Q: What does HSE06 give for H_i at the Si3N4/Al0.25Ga0.75N interface for both polarities of Al0.25Ga0.75N (1.2 Å into the Al0.25Ga0.75N from interface 1, the metal face, (0001), of Al0.25Ga0.75N against Si3N4, bonded to 1 N at charge +1, bonded to 2 Al + 1 Ga at charge -1) (remark: one site in one model; its depth differs with its charge; this method missed its lab check)?
A: The thermodynamic charge transition level ε(+1/-1) referenced to the Al0.25Ga0.75N valence band maximum is 3.03 eV, the depth of the (+1/-1) level below the Al0.25Ga0.75N conduction band minimum is 0.69 eV, the (+1/-1) charge transition level above the VBM of amorphous Si3N4 is 2.28 eV and the trap level (+1/-1) below EC of a-Si3N4 is 2.16 eV.

Q: What does HISS give for a Ga dangling bond (backed by three N) with added F near the interface of SiO2 on the polar faces of Al0.25Ga0.75N (0.5 Å into the Al0.25Ga0.75N from interface 1, the metal face, (0001), of Al0.25Ga0.75N against SiO2) (remark: one site in one model; one charge is only metastable; a lower structure may be missing; the passivant doesn't stay bonded at the defect; the defect moves or rebonds away from this site; the same calculation in HSE06 missed its lab check)?
A: The thermodynamic charge transition level ε(-1/-2) referenced to the Al0.25Ga0.75N valence band maximum is 4.84 eV.